DFT results

Ti3SiO (Cmcm) by r²SCAN → elongation of the equilibrium crystal habit 1.28, ECS flatness 1.07, surface area fraction of the dominant form on the equilibrium crystal shape 54 %, average surface energy of the equilibrium crystal shape 1.88 J/m^2, formation energy E_f of 5 nm NPs -1.394 eV per atom, sphericity Ψ of the equilibrium particle shape 0.90